Calculated properties

Compound  Case  Theory  Remark  Result
indium zinc oxide (amorphous, 5 In per 1 Zn)  In atom (with a share of the trapped electrons; neighbours O at 2.11, 2.16, 2.25, 2.34 and 2.62 Å; nearest metal In at 2.98 Å; 2.4 Å from the defect) at an O vacancy (charge 0; the missing O was bonded to 4 In; nearest metals In at 2.0 Å, In at 2.1 Å, In at 2.3 Å, In at 2.4 Å and In at 3.5 Å)  r2SCAN  such values missed their lab check, which had only other elements; a learned potential made the glass; it may ionize in a larger cell  ¹¹⁵In nuclear quadrupole coupling constant (C_Q) 291 MHz; asymmetry parameter η of the electric field gradient tensor 0.36
chlorinated m-HfO₂(1̄11) with 9.2 Cl/nm²  ligand transfer Cl* + CH3COOH → CH3COO* + HCl, which hands CH3COO to a top Hf atom (originally bonded to 4 O and 3 Cl), surface unit cell of 1.31 nm²  ωB97M-V//r2SCAN+rVV10  r2SCAN+rVV10 missed its lab check on barriers; a far lower form of the product probably exists; includes the strain of a crowded layer  backward barrier from the adsorbed product state 1.14 eV